First-principles data

Compound & Symmetry & System & observed & Functional & Remark & Result \\
\hline
Al₄Ni₃Pt & R3 & - & - & PBEsol & - & lattice constant a 6.584 Å; lattice constant c 8.104 Å \\
AlGa & Aem2 & (100) slab, 4.6 Å slab & - & PBE & - & surface energy 0.68 J/m2 \\
B20 CoGe & - & neutral missing Ge atom (v_Ge), 32-site supercell & - & PBEsol & doubtful: the result may have an error that comes from the set-up or the analysis & mean outward shift of the defect site's first shell of neighbours -0.034 Å \\
YSc5N6 & C2/m & (100) surface, 13.8 Å film & - & r2SCAN & doubtful: it includes the strain energy of another functional's geometry & surface energy 1.52 J/m2 \\
wurtzite CdSe & P63mc & (10-10) surface, 11.4 Å film & CdSe (hexagonal, P63mc): electron affinity 4.95 eV & MS2 & - & electron affinity 4.40 eV \\
arsenopyrite (FeAsS) & - & (001) slab, 10.5 Å slab & - & PBE & doubtful: it includes the strain energy of another functional's geometry & surface energy 1.30 J/m2 \\
MgZnGe2O6 & Cm & - & - & PBEsol & doubtful & hole mass (harmonic mean over directions) 4.059 m_e \\
ReSSe & P3̄m1 & 2D sheet, thickness 1 layer & - & LDA & doubtful: it includes the strain energy of another functional's geometry & formation energy -0.26 eV/atom \\
InSc₂Y₂N₅ & I4mm & - & - & MACE-MPA-0+D3(BJ) (machine-learned potential) & - & shear modulus (Hill average) 128.2 GPa; Young's modulus (Hill average) 310.8 GPa; elastic constant C11 372.1 GPa; elastic constant C12 85.36 GPa; elastic constant C13 99.96 GPa; elastic constant C33 307.7 GPa \\
Sn₂CdMgO₆ & R3 & - & - & PBEsol & - & electron effective mass 0.22 m_e \\
WTaN₂ & P3m1 & (112̄0) slab, 6.1 Å slab & - & PBEsol & doubtful: the reference from which the result counts may be unsound & surface energy 1.47 J/m2 \\
AlNaTe₂ & Amm2 & neutral Al-on-Na antisite defect (Al_Na), 36-site supercell & - & r²SCAN+D3(BJ) & - & density of states within about 0.4 eV of the Fermi level 0.263 states/eV per atom \\